Calculated properties

DD-r2SCAN gives a substitutional Sn impurity at the La site in hexagonal lanthanum sesquioxide (total magnetic moment 0 μB for q = -1 and 1 μB for q = -2, metastable configuration at q = -1) (remark: one charge is never the lowest (negative U); the host itself traps this carrier about as well) a (−/2−) charge transition level above the VBM of 5.47 eV and a (−/2−) charge transition level below the CBM of 0.56 eV. harmonic transition-state theory on RPBE//rev-vdW-DF2 predicts that CH3C(O)CHCHCHCH* dissociation to CH2C(O)CHCHCHCH* + H* at the (111) surface of platinum has a 200 °C forward rate constant, log10(k/s⁻¹) of 1.9, a 300 °C forward rate constant, log10(k/s⁻¹) of 3.7, a 400 °C forward rate constant, log10(k/s⁻¹) of 4.9 and a log10(k_rev/s⁻¹) at 300 °C, per site at unit coverages of 5.0. r2SCAN+rVV10 on r2SCAN geometries predicts that In interstitial in a-La2O3 (charge +1, Fermi level at the gap centre, ⟨lowest-energy site⟩ averaged over the simulation cells) (remark: not checked against measurements; a learned potential made the glass; the glass settled further in some cells) has a formation energy in the In-rich limit (bulk In reference) of -0.87 eV and a formation energy with μ_In set to the energy of an isolated In atom of -3.52 eV. a collision-limit estimate on r2SCAN-D4//PBE0-D3(BJ) gives the gas-phase reaction La(C5Me5)3 → La(C5Me5)2 + C5Me5 (remark: not checked against measurements; the functionals disagree widely) a log10 of the upper-bound first-order rate constant (s⁻¹) in the high-pressure limit at 200 °C of -5.5, a log10 of the upper-bound first-order rate constant (s⁻¹) in the high-pressure limit at 300 °C of -0.5 and a log10 of the upper-bound first-order rate constant (s⁻¹) in the high-pressure limit at 400 °C of 3.0.